First-principles data

Crystal	Symmetry	Theory	net magnetization [Bohr magnetons per atom]
LiBiCl4	Cmmm	r2SCAN+rVV10	0.00